Computed values

formula & space group & system & functional & calculated minimum vertical band gap [eV] \\
\hline
SnBi2Te4 & - & sheet & HSE06 hybrid DFT & 1.318 \\
PbTiO3 & Amm2 & - & PBE0 & 4.424 \\